Calculated properties

At the DFT-r2SCAN level, a film with its surfaces parallel to the (10-11) planes of IrPd₂Sn₄ (about 11 Å thick (on the ordered crystal's own axes), with Ge for the outermost Sn) shows a work function of 4.6 eV.
According to DFT-PBEsol, the (101) tetragonal Ta₅RhPt₄ surface (P4/mmm) (11.1 Å film) has a work function of 4.7 eV.
At the DFT-PBEsol level, the (10-10) surface of Sc4Ni2ZnGa (R-3m) (6.6 Å film) shows a work function of 3.4 eV.
According to DFT-PBEsol, the (100) tetragonal Pb₂HfRuO₆ surface (I4/m) (11.3 Å film) has a work function of 4.7 eV.
At the vdW-DF-cx level, the (010) orthorhombic HfRuSi surface (Pnma) (6.1 Å film) shows a work function of 4.6 eV.
According to DFT-PBEsol, the (100) tetragonal ZrPd₂Au surface (I4/mmm) (6.0 Å film) has a work function of 4.4 eV.
According to HISS, the (11-20) rhombohedral NiCu₂Al surface (R3m) (5.2 Å film) has a work function of 4.0 eV.
At the N12 level, a freestanding sheet of monoclinic MgSc₂Br₆ (C2/m) (2 layers) shows a work function of 3.6 eV.
At the DFT-PBEsol level, neutral Bi on the Te site (Bi_{Te}) (site 3 of 5) in a sheet of BiSb₃SeTe₅ (20-atom cell) (remark: doubtful) shows a work function of 4.9 eV.
At the r2SCAN+SOC level, the (001) orthorhombic La₃PSe₂ surface (Immm) (19.2 Å film) shows a work function of 2.4 eV.
At the DFT-HSE06 level, the (10-10) trigonal PtPd₃Te₈ surface (P-3m1) (10.5 Å film) (remark: doubtful: this k-mesh is coarse for a metal) shows a work function of 5.0 eV.
According to r2SCAN+rVV10, the (100) tetragonal HfFe₄Ge₆ surface (I-42m) (9.1 Å film) (remark: doubtful: the run may have ended in a false, metastable or unconverged electronic or spin state) has a work function of 4.5 eV.